Calculated properties

When iridarsenite (IrAs2) (space group P21/c) is calculated with HSE, the theoretical E_gap is 1.4 eV. Experimentally, it has an optical gap of 1.0 eV (300 K, direct, approximate). When monoclinic Be2 C1 N3 Rb1 (space group C2, no. 5) is calculated with HSE, the theoretical E_gap is 2.6 eV. We ran HSE on LaOF (space group P-62m) and found that its theoretical E_gap is 4.4 eV. We ran r²SCAN on hexagonal Al2 Sc1 (space group P6₃/mmc, no. 194) and found that its theoretical E_gap is 0.0 eV. Experimentally, Al2 Sc1 (C15 (Cu2Mg type), Fd-3m) has a band gap of 0 eV (a metal, no gap).